We ran the study of adsorption in HSE06+D4 (starting from r²SCAN+rVV10's structures) on the (0001) BiCuP2Te6 surface in R-3, no. 148 (remark: at this coverage) and found that its H adsorption energy (HSE06+D4) is 0.84 eV.
When the (100) WPd7 surface in Fm-3m, no. 225 is calculated with r2SCAN, the workfunction is 4.44 eV.
We ran r2SCAN on the neutral Zn vacancy (VZn) in BaZnSnS4 in Fdd2, no. 43 (Zn-rich) and found that its ΔE_f is 3.91 eV.
When Ba5Ta4O15 in P-3m1 is calculated with r²SCAN (on a learned potential's structures, which DFT didn't relax again where its forces were small, with any size correction from that potential's own relaxations), the E_m(V_O) along the lowest-barrier path is 1.33 eV.
When the (100) Ba3Pt4Sb4 surface in Immm, no. 71 is calculated with r²SCAN+rVV10, the workfunction is 3.08 eV.
When SrZr7VO16 in P1, no. 1 is calculated with r²SCAN0 (remark: the magnetic order is undecided), the maximum local magnetic moment is 2.30 Bohr magnetons, the magnetic polarization J is 0.11 T and the energy gain of the FM state over the most stable alternative spin configuration is 0.0 meV per magnetic atom.
When Ta2S3 in P21/m, no. 11 is calculated with r2SCAN, the particle elongation (Gibbs–Wulff construction) is 1.01, the flatness of the Wulff construction is 3.04, the percentage of total facet area from the dominant form in the equilibrium morphology is 61 %, the mean specific surface energy of the Wulff polyhedron is 0.45 J/m², the energy of formation of a 5 nm nanocrystal is -1.066 eV atom⁻¹ and the sphericity Ψ of the equilibrium particle shape is 0.71.
When YMgFe4 in F-43m, no. 216 is calculated with r2SCAN, the G is 52 GPa and the Young's modulus is 132 GPa.